Simulation summary

At the r²SCAN+rVV10 level, Bi₂Sr₆PN (space group P2₁/c, no. 14) shows a linear pressure coefficient of E_g of 66.2 meV/GPa, a calculated dE_g/d ln V of -2.68 eV, a calculated volume deformation potential of the minimum direct band gap of -2.68 eV and a K of 40.5 GPa.
At the r²SCAN+rVV10 level, Ba₆AsP₂N (space group P2₁/c, no. 14) shows a number of electrons in occupied 3p states per P atom of 4.8, an occupied P 3p band center relative to the valence band maximum of -1.07 eV, a number of electrons in occupied 2p states per N atom of 4.8 and an occupied N 2p band center relative to the valence band maximum of -0.81 eV.
According to r²SCAN+rVV10, BeAg₄Cl₆ (space group Cc, no. 9) has a cell volume per atom of 21.7 Å³ per atom.
According to DFT (r2SCAN), CuNiLa₂Ge₄ (space group Amm2, no. 38) (remark: metallic, and in good metals electrons carry most of the heat) has a B/G ratio of 1.75, a longitudinal sound velocity of 4.79 km/s, a transverse sound velocity of 2.73 km/s, a mean sound velocity v_m of 3.03 km/s, a Debye temp. of 334 K and a theoretical minimum κ_L of 0.78 W/mK.
According to DFT (r2SCAN), ZnLiKS₂ (space group I4̄m2, no. 119) has a bulk modulus B_0 of 34 GPa.
According to r²SCAN+rVV10, ThInCsBr₆ (space group P3̄1c, no. 163) has an unsigned quadrupole coupling constant (QCC) of In of 64.9 MHz, a highest In NQR frequency of 10.8 MHz, a principal EFG component V_zz at the Th site of 3.96 ×10²¹ V/m², an EFG asymmetry parameter η at the Th site of 0.00, an unsigned quadrupole coupling constant (QCC) of Th of 298 MHz and a highest Th NQR frequency of 89.4 MHz.
According to DFT (r2SCAN), Mg₃PN (space group R3̄c, no. 167) has a r2SCAN band gap before spin-orbit correction of 2.09 eV.
According to DFT (r2SCAN), AgPd₄Cr (space group Pmmm, no. 47) has a mean atoms-in-molecules (AIM) basin volume for Cr of 11.1 Å³, a mean atoms-in-molecules (AIM) basin volume for Pd of 16.2 Å³ and a mean atoms-in-molecules (AIM) basin volume for Ag of 15.2 Å³.